Computed values

Formula  System  Theory  Remark  Segregation energy at the most favorable segregation site, referenced to the lowest-energy bulk Cu site (negative means segregation is favorable) [eV]
titanium at the Σ3 (111) coherent twin boundary with a [1-10] tilt axis in fcc copper  with 1.51 solute atoms per square nanometre  GGA-PBEsol  the same calculation in r2SCAN missed its lab check; the solute's site lies off the boundary plane  0.02